With PBEsol on HSE06 geometries, we obtain for a Li–Ga defect pair (LiAl–GaAl) in wurtzite AlN (charge +1, spin 3/2, about Cs symmetry, nucleus: Al with 4 N at 1.87 to 1.90 Å, 1.9 Å from the atom with the most spin, mean of 2 alike) a quadrupole coupling eQVzz/h of ²⁷Al of 3.00 MHz and a net spin on the atom (in its Voronoi cell) of 0.001 electrons.
Calculations on a Zn–Ge defect pair (ZnAl–GeAl) in α-Al2O3 (charge -1, spin 1/2, about C3 symmetry, nucleus: Al with 6 O at 1.83 to 1.99 Å, 2.82 Å from the atom with the most spin, mean of 3 alike) with r2SCAN on HSE06 geometries (remark: this charge is never the stable one) yield a quadrupole coupling eQVzz/h of ²⁷Al of 2.98 MHz and a net spin on the atom (in its Voronoi cell) of -0.001 electrons.